First-principles data

tetragonal Mn4Fe3CoAl4 (space group I4mm)
functional: N12
DOS near EF (about ±0.4 eV): 0.919 states/eV per atom
degree of spin polarisation around EF: 7.18 %
maximum site-projected spin moment: 1.868 Bohr magnetons
enthalpy of mixing ΔH_mix from the P4/nmm end members MnFeAl and MnCoAl: -9.219 meV/atom

orthorhombic Ti5B6 (space group Cmmm), W at the Ti position (W_Ti) (site 3 of 3), 1 in 20
functional: PBEsol
remark: doubtful: the average over energy may be far from the value at the Fermi level itself, and can even change the other way
DOS near EF (about ±0.4 eV): 0.434 states/eV per atom

cubic BaSrAl4 (space group F-43m)
functional: HSE06
DOS near EF (about ±0.4 eV): 0.433 states/eV per atom

tetragonal AgCu3 (space group P4/mmm), Zn at the Ag position (Zn_Ag), 25% Zn
functional: rev-vdW-DF2
DOS near EF (about ±0.4 eV): 0.288 states/eV per atom

tetragonal PdAuAgIn (space group I-4m2)
functional: PBEsol
DOS near EF (about ±0.4 eV): 0.356 states/eV per atom

tetragonal Mg3YPd4 (space group P4/mmm), Lu at the Y position (Lu_Y), 1 in 4
functional: LAK
DOS near EF (about ±0.4 eV): 0.381 states/eV per atom

trigonal HfPd3Te7Se (space group P3m1), Br at the Te position (Br_Te) (site 2 of 7), 1 in 21
functional: HSE06
DOS near EF (about ±0.4 eV): 0.319 states/eV per atom

monoclinic Li2AlPt3Pd6 (space group C2/m)
functional: r2SCAN
DOS near EF (about ±0.4 eV): 0.731 states/eV per atom
Hill shear modulus: 53.83 GPa
E_VRH: 145.9 GPa
enthalpy of mixing ΔH_mix from the P4/mmm end members LiPtPd2 and AlPtPd2: 1.545 meV/atom
ν (Hill average): 0.356
isotropic aggregate VP: 4.442 km s⁻¹